Calculated properties

TiNbSi4 (100) surface (space group C2/m), 13.6 Å thin film by r2SCAN+SOC -> work function φ 4.33 eV
HfNbCSn, (10-10)-oriented film, around 8 angstroms thick, outermost tin swapped out for aluminum by HISS -> work function φ 3.87 eV
Ti2CrZn (110) surface (space group P4/mmm), 6.5 Å thin film by TM -> work function φ 4.42 eV
La3B4 (100) surface (space group Immm), 7.9 Å thin film by DFT-r2SCAN -> work function φ 2.43 eV